PBE run on VSiCSn, freestanding sheet (remark: not the ground state) finished: density of states within about 0.2 eV of the Fermi level = 0.786 states/eV per atom, spin polarisation near the Fermi level = 13.66 %, largest spin moment on one atom = 1.945 μB